formula, case, method, remark, calculated gap of the thin slab with its surface states (before the step) [eV], "highest occupied level of the slab (before the step, relative to vacuum) [eV]", "lowest unoccupied level of the slab (before the step, relative to vacuum) [eV]", calculated gap of the thin slab with its surface states (at the transition state) [eV], "calculated gap of the thin slab with its surface states (after the step, with any gaseous product gone) [eV]", "highest occupied level of the slab (after the step, with any gaseous product gone, relative to vacuum) [eV]"
"α-quartz SiO2(0001) with a bare, siloxane-reconstructed surface", "etch step (*O)SiF3 + HF(g) → *OH + SiF4(g) (HF breaking the last Si-O back bond; once the site has reacted with 3 HF), 1.44 nm² cell", HSE06-D3(BJ)//r2SCAN+rVV10, one edge is a state of the slab's back, 7.43, -9.52, -2.09, 7.41, 7.26, -9.16